| Crystal | Space group | System | Method | Result |
|---|---|---|---|---|
| Si (silicon) | - | nitrogen in an interstitial position complexed with a substitutional carbon atom, charge -1, Cs symmetry | PBEsol at r2SCAN's lattice | mean N–Si distance over 2 neighbors of the defect N atom in a 64-site cell with one k-point 1.654 Å; mean C–Si distance over 4 neighbors of the defect C atom in a 64-site cell with one k-point 1.981 Å |
| alpha-quartz SiO2 | P3221 | N on O's site, charge 0, C1 symmetry | HSE06 at r2SCAN's lattice | ⟨d(N–Si)⟩ over 2 Si neighbors of the defect N 1.704 Å |